Computed values

We ran r²SCAN on Ti4NbFe (space group C2/m) and found that its formation energy from the elements is 0.01 eV per atom.
When Fr2Ga3 (space group I4/mmm) is calculated with r²SCAN, the formation energy from the elements is -0.16 eV per atom.